Computed values

Within RPBE on r²SCAN geometries, calcium impurity atoms dissolved in tantalum(III) nitride (TaN) (P-6m2) (element-rich limits at μ_i = μ_i(pure element) or where a vacancy formation energy reaches zero, other compounds neglected) (remark: the same calculation in r2SCAN missed its lab check; a structure wasn't relaxed in its final electronic state; this route is in doubt) is found to have a Q (V_Ta mechanism, equilibrium, Ta-rich, from the most stable site) of 5.81 eV and an equilibrium activation energy Q for diffusion via Ta vacancies in the N-rich limit, measured from its lowest-energy site of 3.92 eV.